At the DFT-PBEsol level, Y3Sc2SiTe5 (No. 12) (+1.6% biaxial strain in (010), no Poisson relaxation) shows a D(E) averaged from about 0.4 eV below to about 0.4 eV above EF of 0.308 states/eV per atom, a strain energy per atom of 6.241 meV atom⁻¹ and an average in-plane stress (σxx + σyy)/2 (tensile > 0) of 2.092 GPa. At the DFT (LDA) level, KUCuS3 (No. 63) shows a D(E) averaged from about 0.4 eV below to about 0.4 eV above EF of 1.028 states/eV per atom, a spin polarization ratio near the Fermi energy of 93.93 % and a maximum local spin moment of 1.723 Bohr magnetons. According to vdW-DF, Sr3Ga2S6 (No. 139) has a D(E) averaged from about 0.4 eV below to about 0.4 eV above EF of 0.194 states/eV per atom. According to DFT (r2SCAN), Hf2ZrCr3N6 (P-62m) (on the lattice of Hf2ZrMo3N6) (remark: doubtful: the average over energy may be far from the value at the Fermi level itself, and can even change the other way) has a D(E) averaged from about 0.4 eV below to about 0.4 eV above EF of 0.716 states/eV per atom. At the DFT (LDA) level, Cu4Al (No. 198) (biaxially strained by +2% in the (110) plane) (remark: doubtful) shows a D(E) averaged from about 0.4 eV below to about 0.4 eV above EF of 0.296 states/eV per atom. According to TM, Fe3CoPd2Ni6 (No. 99) has a D(E) averaged from about 0.4 eV below to about 0.4 eV above EF of 0.762 states/eV per atom, a spin polarization ratio near the Fermi energy of -56.36 % and a maximum local spin moment of 3.024 Bohr magnetons. At the DFT-PBEsol level, Ge6Si5C5 (No. 8) shows a D(E) averaged from about 0.4 eV below to about 0.4 eV above EF of 0.233 states/eV per atom. At the BEEF-vdW level, CaMo2O5 (No. 59) shows a D(E) averaged from about 0.4 eV below to about 0.4 eV above EF of 0.434 states/eV per atom.